We ran PBEsol at r²SCAN's lattice on O on C's site next to interstitial H in 4H-SiC (P63mc) (4H polytype, charge -1, C1 symmetry) and found that its mean H–Si distance (defect H to 2 Si neighbours) is 1.657 angstrom and its minimum O-Si bond distance at the defect site is 1.648 angstrom.
When an O atom (bonded to C, and to Hf of the surface; accepting an H bond from O) of intact adsorbed acetylacetone (enol) on bare, unpassivated (-111) surface of the monoclinic polymorph of HfO2 (coverage = 0.76/nm2) is calculated with PBEsol ΔSCF on r²SCAN+rVV10 geometries (remark: its lab check passed, but had no case like this; at best metastable, as a reacted form is lower), the binding energy Eb of the oxygen 1s level with respect to the vacuum level of the surface without adsorbates (calibrated to one measured line) is 536.73 eV and the O 1s BE shift from the substrate signal is 1.08 eV.
We ran CCSD(T)//ωB97X-D3(BJ) on the removal of one chlorine atom from an isolated AlCl3(PH3) molecule to leave AlCl2(PH3) (remark: not checked against measurements) and found that its bond dissociation energy D_0 is 5.21 eV.
When gas-phase ion-pair production with cation rearrangement (e⁻ + SnCl3(OAc) → SnCl3⁻ + OAc⁺ + e⁻) is calculated with r²SCAN-D4//ωB97X-D3(BJ) (remark: not checked against measurements), the Eth (thermochemical, 0 K) is 7.29 eV.
When decomposition of adsorbed CF2C(O)CC(CF3)O to adsorbed CC(CF3)O and adsorbed CF2CO on the Rh(211) surface is calculated with rev-vdW-DF2, the dTS(C–C) of the breaking bond is 1.98 angstrom, the ν‡ (magnitude of the imaginary frequency, fixed slab) is 296 cm^-1, the net atomic Bader charges summed over the adsorbate in the transition state is -1.17 e and the ZPE correction to the forward barrier is -0.06 eV.
When an O atom (bonded to 1 In, 2 Ga and 1 Zn; 3.70 Å from the defect) at an O vacancy (charge +2; the missing O was bonded to 2 In and 2 Zn; nearest metals Zn at 2.2 Å, In at 2.3 Å, In at 2.4 Å, Zn at 2.5 Å and Zn at 3.4 Å) in amorphous InGaZnO4 is calculated with r2SCAN meta-GGA (remark: such values missed their lab check; a learned potential made the glass), the C_Q(¹⁷O) is 3.22 MHz and the quadrupolar asymmetry parameter ηQ is 0.70.
When the gas-phase abstraction Ru(cymene)(chd) + H → Ru(cyclo[C(CH(CH2)(CH3))CHCHC(CH3)CHCH])(chd) + H2 (chd: 1,3-cyclohexadiene, cymene: p-cymene) is calculated with r²SCAN-D4//ωB97X-D3(BJ) (remark: the same calculation in ωB97M-V missed its lab check on activation energies), the enthalpic barrier at 298 K from infinitely separated reactants along the doublet reaction path is 9.7 kJ/mol.
When MoO2I2(ads) → MoOI2(ads) + O(ads) on Si-terminated tetragonal MoSi2(112) is calculated with harmonic transition-state theory on optB88-vdW//rev-vdW-DF2 (remark: the same calculation in rev-vdW-DF2 missed its lab check on barriers; the surface itself rearranges), the log10 of the forward rate constant in s⁻¹ at 200 °C is 11.2, the log10 of the forward rate constant in s⁻¹ at 300 °C is 11.5, the log10 of the forward rate constant in s⁻¹ at 400 °C is 11.6, the log10 kb (s⁻¹ per site, unit coverages) at 300 °C is 5.9 and the log10 of the reactive sticking coefficient at 300 °C is 0.0.